{"formula": "SrZnSi2O6", "sg": "C2/c", "xc": "r2SCAN", "hole mass in the heaviest direction [mₑ]": 10.28, "holes' distance to the next band at their edge [eV]": 0.28, "electrons' least distance to the next band, among the states near their edge [eV]": 2.46, "holes' least distance to the next band, among the states near their edge [eV]": 0.01, "distance from the electrons' edge to the other spin's [eV]": 0.00, "distance from the holes' edge to the other spin's [eV]": 0.00}
{"formula": "BaGaPbH", "sg": "P3m1", "xc": "r²SCAN+rVV10", "energy of formation [eV per atom]": -0.57}
{"formula": "CaFNZn", "sg": "No. 129", "xc": "HSE06", "net moment [μB per atom]": 0.00}
{"formula": "Ba2BiPtO6", "sg": "Fm-3m", "xc": "r2SCAN", "density [g/cm³]": 8.54, "energy above competing phases [meV/atom]": 64, "cohesive energy [eV/atom]": 4.71, "states at Fermi level [per eV per atom]": 0.56}